Crystal & System & Method & Remark & Si 2p3/2 binding energy (referenced to the vacuum level of the adsorbate-free surface, calibrated to one measured line) [eV] & XPS chemical shift of Si 2p3/2 from the substrate component [eV] \\
\hline
Si(110) slab with every first-layer Si singly terminated by H & surface Si atom (bonded to 3 Si, and to O and Ru of the adsorbate; 2.0 Å below the adsorbate-free surface's top heavy atom) beside reacted RuO4 (split into HO3Ru (with H from the slab, on Si) and O (on Si)), coverage 0.80 per nm² & HSE06 ΔSCF on r²SCAN+rVV10 geometries & its lab check passed, but had no case like this; other products may be lower & 104.66 & 0.70 \\